HSE gives an O vacancy with added H near the interface of amorphous HfO2 on amorphous Al2O3 (0.1 Å into the amorphous Al2O3 from interface 1) (remark: one site in one model; shallow levels aren't counted; the passivant doesn't stay bonded at the defect; the defect moves or rebonds away from this site; its depth differs with its charge) a stable charge state q at EF = EV (amorphous HfO2) of 4 e.

HSE predicts that an O vacancy with added Cl near the interface of amorphous HfO2 on amorphous SiO2 (0.3 Å into the amorphous HfO2 from interface 1) (remark: one site in one model; shallow levels aren't counted) has a stable charge state q at EF = EV (amorphous HfO2) of 1 e and an equilibrium defect charge in the n-type limit, EF = EC of amorphous HfO2 of -1 e.